Calculated properties

At the PBEsol level, the (001) rutile hafnium(IV) oxide surface (P42/mnm, #136) (film 4.8 angstroms in thickness) shows an electron affinity χ of 2.15 eV. In the lab, HfO2 (phase not stated) shows an electron affinity of 2.5 eV.
According to LDA, the (110) surface of AgAlTe2 (I-42d) (8.8 Å film) has an ionisation energy of 5.51 eV.